W2C (P-31m), Y migration by the vacancy mechanism, on W's site, paired with a vacancy of W / RPBE on r2SCAN geometries (remark: the same calculation in r2SCAN missed its lab check) / activation energy of diffusion at a fixed vacancy concentration: 2.85 eV
bixbyite In₂O₃, Si dopant on an In site (SiIn), +1 charge state, on the S₆ indium site / r2SCAN + T-matrix (remark: not checked against measurements; the defect's scattering is probably a little low; a charged defect's resonance can depend on the cell's size) / lowest resonant phonon-scattering frequency (sharp or broad, from the scattering phase shifts): 4.0 THz
a-InGaZnO₄ at a surface coverage of 6.9 OH/nm², reaction OH* + H2S → SH* + H2O (surface group's replacement), calculated in a cell of 1.16 square nanometers / r2SCAN+rVV10 (remark: one patch of a glass that a learned potential made; other bonds change too) / zero-point correction to the reaction energy (from the separated reactants to the separated products): 0.05 eV
the product complex of the gas-phase silylation Mo(CH2CHCH2)Cp(CO)2 + Si2Cl6 → Mo(SiCl3)Cp(CO)2 + SiCl3CH2CHCH2, singlet / PBE0-D3(BJ)//ωB97X-D3(BJ) (remark: not checked against measurements) / enthalpy at 298 K relative to the separated reactants: -96.6 kJ/mol
bare GaN(10-10), ordered monolayer of C6H6O (R-OH → RO* + H*, R = phenyl, H* on a surface anion) / rev-vdW-DF2 (remark: not checked against measurements; a small difference, which magnifies errors) / reaction energy per added molecule (on going from 2.43 to 3.04 per nm², negative if favourable): -3.3 eV / reaction energy per added molecule (on going from 3.04 to 4.06 per nm², negative if favourable): -1.9 eV
the reactant complex of the gas-phase protolysis RuO(OH)2F2 + H2O → RuO(OH)3F + HF, singlet / PBE0-D3(BJ)//ωB97X-D3(BJ) (remark: not checked against measurements) / enthalpy at 298 K relative to the separated reactants: -31.7 kJ/mol
amorphous In-Zn oxide (In:Zn = 2:1), In atom (with a share of the trapped electrons; neighbours O at 2.11, 2.14, 2.17 and 2.19 Å; nearest metal In at 2.92 Å; 4.39 Å from the defect) at interstitial H (charge -1; as a hydroxyl; nearest metals Zn at 2.5 Å, Zn at 2.6 Å, Zn at 2.6 Å, In at 2.7 Å and In at 2.8 Å) / r2SCAN ΔSCF (remark: not checked against measurements; a learned potential made the glass; it may ionize in a larger cell; metals trap two of the electrons, and in HSE06 such forms are almost never as stable as charge +1; without the cell's charged background, about 0.2 eV higher per unit of positive charge) / core-level In 3d binding-energy shift (relative to its element's mean in the defect-free film): -0.18 eV
inward diffusion of N at the Mo(111) surface, the most weakly bound atom of an adsorbed layer of 9.7 N atoms/nm² (5 per cell), with the others left on the surface, from its most stable site up to 2.15 Å deep to that 2.15 to 4.3 Å deep / BEEF-vdW on rescaled rev-vdW-DF2 geometries (remark: not checked against measurements; the layer reconstructs the surface, and other reconstructions may be lower; metastable, as a structure with one of the layer's atoms under the surface lies lower; a whole plane shifted sideways, so it may depend on the slab's size; a lower minimum on the outer side makes the barrier from there higher; the saddle leads to a state with another adatom moved) / overall barrier (without zero-point energy): 1.11 eV
baddeleyite (ZrO₂), Pd dopant on a Zr site (PdZr), charge +1, spin 1/2, about C1 symmetry, nucleus: O with 1 Pd at 2.00 Å and 2 Zr at 2.36 to 2.39 Å, with the most spin / HSE06 (remark: a lower, rearranged state exists) / net p spin on the atom (in its PAW sphere): 0.706 electrons
non-crystalline Ga-Zn oxide of metal composition Ga:Zn = 5:1, Ga atom (bonded to 4 O; 2.92 Å from the defect) at interstitial H (charge -1; as H on metal; nearest metals Ga at 1.6 Å, Ga at 2.3 Å, Ga at 2.8 Å, Ga at 2.9 Å and Zn at 3.0 Å) / r²SCAN (remark: not checked against measurements; a learned potential made the glass; usually not the lowest form at this charge; without the cell's charged background, about 0.2 eV higher per unit of positive charge; with the core hole its sign may differ) / initial-state Ga 1s binding-energy shift (relative to its element's mean in the defect-free film): -0.01 eV / initial-state Ga 1s binding-energy shift (relative to the same atom without the defect): -0.15 eV
reaction Pt(CH3)2(CO)2* → Pt(CH3)2(CO)* + CO* on Si-terminated PtSi(011) (axes b < a < c) precovered with 17.7 Pt per nm², 1.58 nm² of surface per periodic cell / rev-vdW-DF2 (remark: this method missed its lab check on clean surfaces' barriers; the clean surface's value is doubtful) / energy of the transition state less that on the clean surface, both relative to the gas: -1.56 eV
reaction WO2Cl2(g) + 3/2 HCHO(g) → W(s) + 3/2 CO2(g) + 2 HCl(g) + 1/2 H2O(g) / CCSD(T) with measured sublimation enthalpies / reaction enthalpy at 298 K: -0.14 eV
α-cristobalite SiO2(101) with 4.9 single silanols per nm², band of the O-H stretch of weakly hydrogen-bonded OH bonded to Si (the lower in wavenumber of 2 such; 2 modes per cell) at the reacting site before the step O-H* + SiMe3(OEt) → O-SiMe2(OEt)* + CH4, 1.6 nm² cell / rev-vdW-DF2 / mean length of the stretching bonds: 0.981 Å
uncovered (111) face of aluminum, O atom (in CO; bonded to C; O-C 1.14 Å) of the adsorbed product of the step Co(C5H5)(CO)* → Co(C5H5)* + CO* (earlier: CoCp(CO)2 dissociates at its bond to CO), adsorbate coverage of 0.91 per nm² / PBEsol ΔSCF on r2SCAN+rVV10 geometries (remark: not checked against measurements; the product may have lower forms) / core-level O 1s binding-energy shift (relative to O bonded to C in gaseous CoCp(CO)2, after adding the adsorbate-free surface's work function): -2.31 eV
rutile GeO₂, Sc dopant on a Ge site (ScGe), charge 0, spin 1/2, about Cs symmetry, nucleus: Sc with 6 O at 1.96 to 2.16 Å, part of the defect, 2.16 Å from the atom with the most spin / r2SCAN on HSE06 geometries / net spin on the atom (in its Voronoi cell): -0.009 electrons
gas-phase dissociative electron attachment e⁻ + BMe3(SMe2) → BMe2(SMe2)⁻ (as loosely held pieces) + CH3 / B2GP-PLYP-D3(BJ)//ωB97X-D3(BJ) (remark: not checked against measurements) / thermochemical threshold energy at 0 K: 2.65 eV
monoclinic Ga₂O₃, N–Hf defect pair (NO–HfGa), most stable geometry for each charge state / DD-r2SCAN (remark: the pair may not be bound; not checked against measurements) / relaxation volume (charge +1, Fermi level at the valence band top): 10.3 Å³ / relaxation volume (charge +1, Fermi level at the conduction band bottom): 17.5 Å³
Si(100)-(2×1), with one NH2 and one H on each dimer, and every NH2 on the same side of the row, band of the symmetric Si-C stretch of CH3 bonded to Si (one mode per cell) at the reacting site after the step N-H* + SiMe3(NMe2) → N-SiMe3* + HNMe2, 1.2 nm² cell / rev-vdW-DF2 (remark: the product may have lower forms) / mean length of the stretching bonds: 1.883 Å
PtF₆/Zn(C₂H₅)₂ thermal ALD process for Pt on Pt(111), doses: 10 Pa for 2 s then 100 Pa for 10 s, with 5 s purges / a mean-field microkinetic model on rev-vdW-DF2 (worse than guessing on published processes) (remark: this model missed its lab check; saturation is unsure, as dense layers rebuild the surface; no growth of Pt, with solid C favoured; that may be false, as this functional puts deposition too far uphill; the outcome rests on a by-product's vapour pressure, which is very unsure) / net Pt growth per cycle (300 °C): -0.073 atoms/nm²
the gas-phase abstraction Ti(N(CH3)2)2Cl2 + CH3 → Ti(CH3NCH2)(N(CH3)2)Cl2 + CH4 / ωB97X-D3(BJ) / C-H distance (reacting bond in the first reactant): 1.11 Å / C-H Mayer bond order (reacting bond in the first reactant): 0.95 / Hirshfeld charge on the Ti in the first reactant: 0.45 e / Hirshfeld charge on the C at the reaction site in the first reactant: -0.05 e
Al6Re (Cmcm), 0.2 at.% excess Re / RPBE + dilute-defect thermodynamics (remark: the same calculation in r2SCAN missed its lab check on diffusion in compounds) / effective activation energy at 300 °C of diffusion by the Al vacancy, formation plus migration (along b): 1.36 eV / effective activation energy at 300 °C of diffusion by the Al interstitial, formation plus migration (along b): 2.17 eV
bare monoclinic HfO2(001), etch step CF3I(g) → CF3 (on 1 O) + I (on 2 Hf), with the surface's O-Hf and Hf-O formed, and O-Hf and Hf-O parted (CF3I breaking its C-I bond), 1.06 nm² cell / r2SCAN+rVV10 (remark: the surface is metastable, as it has a lower form) / Bader charge of the reacting Hf atom at the transition state: 2.66 e / Bader charge of the reacting O atom at the transition state: -1.15 e / Bader charge of the reacting C atom at the transition state: 1.91 e / Bader charge of the reacting I atom at the transition state: -0.17 e
hydroxylated (0001) surface of wurtzite ZnO with 5.6 bridging OH groups per nm², surface Zn atom (bonded to 5 O; 1.2 Å below the adsorbate-free surface's top heavy atom; one of 2 alike) beside the adsorbed product of the step O-H* + O-InMe2* → (O)2InMe* + CH4 (earlier: InMe3 binds at O-H and loses Me as CH4), adsorbate coverage of 0.92 per nm² / r2SCAN ΔSCF on r2SCAN+rVV10 geometries (remark: its lab check passed, but had no case like this; the slab has an unscreened polarization field; the slab's own field lowers the top's lines by roughly 0.2 eV against the substrate's; its calibration, in a metal, may not carry over; the product may have lower forms) / core-level Zn 2p3/2 binding energy (from the vacuum level of the adsorbate-free surface, calibrated to one measured line): 1023.94 eV
zincblende InP (F4̄3m), Si–C defect pair (SiIn–CP), charge 0, C3v symmetry, local vibrational mode: the 2nd highest of 6 found about its light atoms, 2-fold degenerate / r²SCAN (remark: further local modes may be missing) / isotope shift of the harmonic wavenumber (¹³C in place of ¹²C at the defect's C): -16.5 cm-1 / isotope shift of the harmonic wavenumber (³⁰Si in place of ²⁸Si at the defect's Si): -0.9 cm-1
layered hexagonal phase of ZnO with a cadmium cation fraction of 25%, constrained to stay flat, lattice-matched in plane to wurtzite (0001), biaxially strained by -3%, one SQS supercell (Zn₃₆Cd₁₂O₄₈) / r2SCAN+rVV10 (remark: not checked against measurements) / energy relative to the wurtzite film: 343.3 meV per formula unit
cubic Cu (Fm3̄m), Ni-Cl complex formed by replacing two Cu atoms with one Ni and one Cl, supercell, N_sites = 108 / PBEsol on rescaled r2SCAN geometries (remark: the same calculation in r2SCAN missed its lab check on indium's pairs in Cu and Ag) / binding energy (of the most stable configuration found, positive if they attract): 0.027 eV
InSb-I, Ir dopant on an In site (IrIn) / HSE06 / distance from the Ir atom to its nearest neighbour, Sb (charge 0): 2.55 Å / displacement of the Ir atom from the lattice site (charge 0): 0.18 Å
wurtzite AlN, Ge–Ca defect pair (GeAl–CaAl), most stable geometry for each charge state / DD-r2SCAN (remark: the pair may not be bound; not checked against measurements) / lowest principal value of the elastic dipole (positive if it expands the crystal) (charge -2, Fermi level at the valence band top): 22.7 eV / middle principal value of the elastic dipole (positive if it expands the crystal) (charge -2, Fermi level at the valence band top): 33.7 eV / highest principal value of the elastic dipole (positive if it expands the crystal) (charge -2, Fermi level at the valence band top): 35.1 eV
tetragonal Ti₂CN (I4₁/amd), Cd interstitial migration, chemically ordered alloy / r²SCAN / Bader charge of Cd (in the lowest state): -0.11 e / magnetic moment of Cd (in the lowest state): 0 μB / relaxation volume (in the lowest state): 27.4 Å³ / shortest Cd-N distance (in the lowest state): 2.11 Å / shortest Cd-Ti distance (in the lowest state): 2.41 Å
4H-SiC(0001) surface whose top silicon atoms each carry one chemisorbed OH, Al atom (bonded to 3 C, and to O of the surface) of intact adsorbed AlMe3, adsorbate coverage of 1.02 per nm² / r2SCAN ΔSCF on r2SCAN+rVV10 geometries (remark: its lab check passed, but had no case like this; an idealized termination; its calibration, in a metal, may not carry over) / core-level Al 2p3/2 binding energy (from the vacuum level of the adsorbate-free surface, calibrated to one measured line): 77.19 eV
Al₂O₃/GaN(0001), Ga atom (bonded to 3 N at 1.99 to 2.05 Å; 1.8 Å from the defect's centre; 0.6 Å into the GaN from the interface at the Ga face (0001) of GaN) at an O vacancy (charge 0; 1.1 Å into the amorphous Al2O3 from the interface at the Ga face (0001) of GaN) in a stack / HSE06 ΔSCF (remark: atoms' shifts narrowly missed their lab check; one small model of the interface; the glass has partly ordered) / core-level Ga 2p binding-energy shift (relative to the mean line inside the GaN without the defect): -0.14 eV
GaAl7N8 (Cm), Mn on Ga's site, an ordered alloy, in the growth that favours it most, with chemical potentials relative to the elements of -0.43 eV for Mn and -0.27 eV for Ga / r2SCAN with HSE06 band edges (remark: not checked against measurements) / formation energy with Fermi level at valence band top (charge +2): -1.46 eV / formation energy with Fermi level at valence band top (charge +1): -0.31 eV / formation energy with Fermi level at valence band top (charge 0): 1.44 eV / formation energy with Fermi level at valence band top (charge -1): 4.07 eV / formation energy with Fermi level at valence band top (charge -2): 10.11 eV / formation energy with Fermi level in mid gap: 1.44 eV